Calculated properties

hydroxylated hexagonal La2O3(0001) surface at a coverage of 10.0 OH nm⁻², intact adsorbed MeOH, θ = 0.83 nm⁻² / r2SCAN on r2SCAN+rVV10 geometries (remark: one of several forms of this termination; the surface is metastable, as it has a lower form; a bond of the surface opens) / shift of the vacuum level by the adsorbate (relative to the adsorbate-free surface): 0.06 eV
reaction Al(EtCp)(CH3)2* → Al(EtCp)(CH3)* + CH3* on Al-terminated RuAl(100) / harmonic transition-state theory on RPBE//rev-vdW-DF2 (remark: an adsorbate's ring lies on the surface, and has nearly left its metal) / log10 of the forward rate constant in s⁻¹ (200 °C): 4.6 / log10 of the forward rate constant in s⁻¹ (300 °C): 6.1 / log10 of the forward rate constant in s⁻¹ (400 °C): 7.3
amorphous gallium zinc oxide with an atomic Ga:Zn ratio of 5:1, Ga atom (bonded to 4 O; 3.66 Å from the defect) at interstitial H (charge -1; as a hydroxyl; nearest metals Ga at 2.3 Å, Ga at 2.5 Å, Ga at 2.6 Å, Zn at 2.7 Å and Ga at 2.9 Å) / r²SCAN (remark: such values missed their lab check; a learned potential made the glass; metals trap two of the electrons) / quadrupole coupling C_Q of ⁷¹Ga: -6.0 MHz / field-gradient asymmetry η: 0.59
polar orthorhombic (Pca21) HfO2 with Si on 3.12% of the cation sites and Sn on 3.12% of the cation sites, stress-free, one quasi-random Hf30SiSnO64 cell, lowest unconstrained path found for polarization reversal in 32 formula units / HSE06 on r2SCAN+rVV10 geometries (remark: not checked against measurements) / switching barrier: 30.6 meV per formula unit
pristine (10-10) facet of β-phase Si3N4, Hf atom (bonded to 4 N, and to N of the surface) of intact adsorbed Hf(NMe2)4, θ = 0.76 nm⁻² / r2SCAN on r2SCAN+rVV10 geometries (remark: at best metastable, as a reacted form is lower; a bond of the surface opens) / Bader charge of Hf (ground state): 2.32 e
GaN(0001) with three Cl for every four top Ga atoms, etch step *GaCl2 + HCl(g) → *GaCl2-Cl + H (on 1 N), where Cl is shared with Ga and Ga (HCl splitting its H-Cl bond), 1.05 nm² slab cell / r2SCAN+rVV10 (remark: the polar slab has an unscreened field) / zero-point correction to the adsorption energy before reaction: 0.03 eV / zero-point correction to the reaction energy (from the separated reactants to the product): 0.15 eV
amorphous Hf0.5Zr0.5O2 on amorphous SiO2, O atom (bonded to 1 Zr at 2.05 Å and 2 Hf at 2.11 to 2.13 Å; 5.1 Å from the defect's centre; 2.8 Å into the amorphous Hf0.5Zr0.5O2 from the interface) at an O vacancy (charge 0; 5.6 Å into the amorphous Hf0.5Zr0.5O2 from the interface) in a stack / PBEsol ΔSCF on HSE06 geometries (remark: atoms' shifts narrowly missed their lab check; one small model of the interface; includes a wider rearrangement of the stack) / core-level O 1s binding-energy shift (relative to the same atom without the defect): 0.11 eV / initial-state part of the O 1s shift (relative to the same atom without the defect): 0.14 eV / final-state (screening) part of the O 1s shift (relative to the same atom without the defect): -0.03 eV
dissociation of adsorbed HCHO into adsorbed CH2 and O on N(CH3)2-precovered Mo(110) (4.5 N(CH3)2 per nm²), slab cell with a surface area of 1.12 nm² / r2SCAN+rVV10//rev-vdW-DF2 (remark: the same calculation in rev-vdW-DF2 missed its lab check on clean surfaces' barriers; the layer rearranges into a higher form than its reference, and a lower one may exist; any barrier to entering the layer is left out) / energy of the transition state relative to the gas-phase reactant: -1.32 eV
thermal ALD of Cu on Cu(111) from [Cu(Me-amd)]2, then Si2H6, doses: 10 Pa for 2 s then 100 Pa for 10 s, with 5 s purges, Me-amd: N,N'-dimethylacetamidinate / a mean-field microkinetic model on optB88-vdW//rev-vdW-DF2 (worse than guessing on published processes) (remark: this model missed its lab check; the precursor already loosens a ligand as it lands; the model has no sink for the precursor's carbon, so any that stays limits growth; unlimited, CVD-like growth from an endless supply of gas, with solid Si favoured) / net Cu growth per cycle (100 °C): 0.34 atoms/nm²
(100) surface of LiF, ligand transfer F* + Ga(NMe2)3 → NMe2* + GaF(NMe2)2, which hands NMe2 to a top Li atom (originally bonded to 5 F), 1.18 nm² slab cell / RPBE//r2SCAN+rVV10 (remark: not checked against measurements; the product has a lower form) / reaction energy (from the separated reactants to the separated products): 2.74 eV
amorphous oxide with a metal composition of In:Ga:Zn = 10:1:1, O atom (bonded to 3 In and 1 Ga; 3.59 Å from the defect) at an O vacancy (charge +2; the missing O was bonded to 4 In; nearest metals In at 2.1 Å, In at 2.2 Å, In at 2.5 Å, In at 2.7 Å and In at 3.0 Å) / HSE06 on r2SCAN geometries (remark: such values missed their lab check; a learned potential made the glass; includes a lasting rearrangement of the glass) / quadrupole coupling C_Q of ¹⁷O: 3.28 MHz
surface reaction RhCl(CO)2_ads → Rh(CO)2_ads + Cl_ads on Rh(211) with 7.5 × 10¹⁴ cm⁻² of preadsorbed O, slab cell with a surface area of 1.07 nm² / optB88-vdW//rev-vdW-DF2 (remark: the same calculation in rev-vdW-DF2 missed its lab check on clean surfaces' barriers; the layer rearranges into a higher form than its reference, and a lower one may exist; the barrier may be too high, as the path starts above the reactants' lowest state) / activation barrier from the adsorbed reactant: 0.32 eV